Computed values

At the HSE06-D3(BJ)//r²SCAN+rVV10 level, the etch step CH3F(g) → CH3 (on 1 O) + F (on 2 Ga), with the surface's Ga-O parted (CH3F breaking its C-F bond) on clean (010) face of beta-Ga₂O₃ (lateral cell size: 1.37 nm²) (remark: not checked against measurements; the surface is metastable, as it has a lower form) shows an initial-state adsorption energy E_ad (negative for binding) of -0.74 eV and a ΔE_rxn from isolated reactants to product of -1.97 eV.